We ran ωB97M-V//r2SCAN+rVV10 on the reaction O-H* + HfCp(OMe)3 → O-Hf(C5H5)(OMe)2* + MeOH (HfCp(OMe)3 = (cyclopentadienyl)trimethoxohafnium) on amorphous HfO$_2$ with 6.7 OH/nm² (1.19 nm² of surface per supercell) (remark: not checked against measurements; includes a surface proton's move; one patch of a glass that a learned potential made) and found that its reaction energy (from the separated reactants to the adsorbed products) is -2.10 eV, its reaction energy (from the separated reactants to the separated products) is -1.50 eV and its desorption energy of the gaseous product is 0.59 eV. When AlH$_3$Cl_ad → AlH$_3$_ad + Cl_ad on Al-terminated γ-TiAl (110) is calculated with RPBE//rev-vdW-DF2 (remark: this method puts whole depositions too far uphill; a bond is so stretched that an adsorbate may be little more than its pieces), the reaction energy (each species adsorbed separately) is 0.66 eV. We ran optB88-vdW//r2SCAN+rVV10 on the reaction O-H* + Hf(MeCp)2Me(OMe) → O-Hf(MeCp)2(OMe)* + CH4 (Hf(MeCp)2Me(OMe) = methoxo(methyl)bis(methylcyclopentadienyl)hafnium) on hydroxylated m-ZrO$_2$(-111) slab carrying 4.5 bridging OH per nm² (1.33 nm² of surface per supercell) (remark: not checked against measurements; other bonds change too) and found that its reaction energy (from the separated reactants to the adsorbed products) is -3.36 eV, its reaction energy (from the separated reactants to the separated products) is -3.11 eV and its desorption energy of the gaseous product is 0.25 eV. We ran rev-vdW-DF2 on the dissociation of adsorbed CH$_2$NH$_2$ into adsorbed CH$_2$NH and H on the Al/Ir-terminated IrAl(110) surface (remark: not checked against measurements) and found that its reaction energy (each species adsorbed separately) is -0.23 eV. When the reaction OctPO3H2 → C8H18O3P* + H* (by C-H scission; OctPO3H2 = octylphosphonic acid) on bare W(110) (1.48 nm² cell) is calculated with rev-vdW-DF2//r2SCAN+rVV10 (remark: not checked against measurements), the reaction energy (from the separated reactants to the adsorbed products, with the surface annealed) is -2.50 eV. When the reaction CH3C(CH2)CH3* → CH3C(CH)CH3* + H* on Ru(10-15) is calculated with optB88-vdW//rev-vdW-DF2 (remark: not checked against measurements), the reaction energy (each species adsorbed separately) is 0.02 eV. We ran r2SCAN+rVV10 on the reaction Si-O + HF → Si-F + H-O of one molecule with one Si-O bond in SiO$_2$ (amorphous) (one representative site, d(Si–O) = 1.63 Å, ∠Si–O–Si = 128°, attacked Si bound to 4 O, leaving O to 2 Si) (remark: this method missed its lab check on reaction energies; a learned potential made the glass) and found that its reaction energy (from the free gas and the empty glass, negative if favourable) is 0.19 eV. When the reaction Hf(NMe2)4 → Hf(NMe2)3* + NMe2* (dissociative adsorption) on clean GaN(10-10) (slab model with a 0.99 nm² lateral cell) is calculated with rev-vdW-DF2//r2SCAN+rVV10 (remark: not checked against measurements; other bonds change too), the reaction energy (from the separated reactants to the product) is -3.75 eV. We ran RPBE//rev-vdW-DF2 on the decomposition of surface-bound CH$_2$CHO to surface-bound CH$_2$CO and hydrogen adatom on Mo(110) (remark: not checked against measurements) and found that its reaction energy (each species adsorbed separately) is -0.28 eV. We ran rev-vdW-DF2 on r2SCAN+rVV10 geometries on the reaction Si-C + H2O → Si-OH + H-C of one molecule with one Si-C bond in a-SiCN:H with 21 at.% H (modeled as Si$_{46}$N$_{32}$C$_{26}$H$_{28}$) (at one 1.92 Å bond picked as typical, with the attacked Si bonded to 1 H, 1 N and 2 C, and the leaving C to 4 Si at angles of 97°, 111° and 119° to the bond) (remark: the same calculation in r2SCAN+rVV10 missed its lab check on reaction energies; the glass is a bond-switching model; this glass's gap and easiest reactions may be those of defects) and found that its reaction energy (from the free gas and the empty glass, negative if favourable) is -0.48 eV. We ran r2SCAN+rVV10//rev-vdW-DF2 on the decomposition of surface-bound AlH$_2$Cl to surface-bound AlH$_2$ and chlorine adatom on Ir(111) (remark: this method puts whole depositions too far uphill; a bond is so stretched that an adsorbate may be little more than its pieces) and found that its reaction energy (each species adsorbed separately) is 1.13 eV. We ran RPBE//rev-vdW-DF2 on the elementary step SiHN(C(CH$_3$)(NCH$_3$))(CH$_3$)* → SiH* + Me-amd* on CoSi(100) with mixed Co/Si termination (Me-amd: N,N'-dimethylacetamidinate) (remark: not checked against measurements) and found that its reaction energy (each species adsorbed separately) is -0.39 eV. We ran r2SCAN+rVV10//rev-vdW-DF2 on ScCp2Cl dechlorination (ScCp2Cl* + Al(CH$_3$)$_2$* → ScCp2* + Al(CH$_3$)$_2$Cl*) over Al/Sc-terminated Al$_3$Sc(111) (remark: this method puts whole depositions too far uphill) and found that its reaction energy (each species adsorbed separately) is 0.20 eV. We ran r2SCAN+rVV10//rev-vdW-DF2 on CH$_2$CO dissociation into CH$_2$ and CO on the Ni-terminated (100) surface of δ-Ni$_2$Si (lattice axes b < a < c) (remark: not checked against measurements) and found that its reaction energy (each species adsorbed separately) is -0.57 eV. When the elementary step CCHCO* + * → CHC* + CO* on Ni(111) is calculated with optB88-vdW//rev-vdW-DF2 (remark: not checked against measurements), the reaction energy (each species adsorbed separately) is -0.93 eV. We ran rev-vdW-DF2 on the reaction Al(CH3)3Cl* + Cu* → Al(CH3)2Cl* + Cu(CH3)* on Cu(111) (remark: this method puts whole depositions too far uphill) and found that its reaction energy (each species adsorbed separately) is -0.52 eV. When the reaction BuSH → SBu* + H* (by S-H scission; BuSH = butanethiol) on 1 ML H(fcc)/Co(0001) (0.84 nm² of surface per supercell) is calculated with r2SCAN+rVV10 (remark: not checked against measurements), the reaction energy (from the separated reactants to the adsorbed products) is 0.17 eV. When the reaction CH3OH* → CH3O* + H* on Si-terminated PtSi(011) (axes b < a < c) is calculated with RPBE//rev-vdW-DF2 (remark: not checked against measurements), the reaction energy (each species adsorbed separately) is -1.54 eV. We ran RPBE//rev-vdW-DF2 on the reaction SiH2Cl2* → SiH2Cl* + Cl* on Ni/Si-terminated NiSi(111) precovered with 1.9 acac per nm² (1.54 nm² cell, acac: acetylacetonate) (remark: not checked against measurements) and found that its reaction energy (each species adsorbed separately) is -1.04 eV. When the reaction Mo(N(CH3)2)4* → Mo(N(CH3)2)3* + N(CH3)2* on Si-terminated tetragonal MoSi2(112) precovered with 15.7 Si per nm² (slab area 1.65 × 10⁻¹⁴ cm² per cell) is calculated with optB88-vdW//rev-vdW-DF2 (remark: this method puts whole depositions too far uphill; the surface itself rearranges; the layer rearranges into a lower form than its reference; an adsorbed state may be short-lived; the search may have missed a lower arrangement of the layer; the layer is metastable), the reaction energy (each species adsorbed separately) is -1.62 eV. We ran RPBE//rev-vdW-DF2 on the reaction Al(EtCp)Cl* → AlCl* + (EtCp)* on Al/Co-terminated CoAl(110) (remark: this method puts whole depositions too far uphill) and found that its reaction energy (each species adsorbed separately) is -0.10 eV. When the reaction BCl3(g) → BCl2* + Cl* (dissociative adsorption) at two top atoms that surface each other across a trough (bare Si and bare Si) on otherwise H-saturated Si(110) (slab model with a 1.25 nm² lateral cell) is calculated with ωB97M-V//r2SCAN+rVV10 (remark: not checked against measurements), the reaction energy (from the separated reactants to the product) is -2.75 eV. We ran rev-vdW-DF2 on the reaction Ta(NH)Br4* → Ta(HBr)NBr3* on N-terminated ε-TaN(10-11) (remark: this method puts whole depositions too far uphill) and found that its reaction energy (each species adsorbed separately) is 1.50 eV. When the reaction Si-CH3 + HCl → Si-Cl + CH4 of one molecule with one Si-CH3 bond in OSG (SiCOH) with two methyl groups per three Si atoms (modeled as Si$_{27}$C$_{18}$O$_{45}$H$_{54}$) (averaged over 3 representative bonds) is calculated with r2SCAN on r2SCAN+rVV10 geometries (remark: the same calculation in r2SCAN+rVV10 missed its lab check on reaction energies; the glass is a bond-switching model), the reaction energy (from the free gas and the empty glass, with the by-product removed to the gas, negative if favourable) is -1.08 eV.